crystal, symmetry, method, theoretical VBM–CBM gap [eV]
Sr2ZnGe3, "P6_3/mmc, #194", r²SCAN, 0.00
CsBe2(HPO4)(PO4), "P-1, #2", r²SCAN, 6.44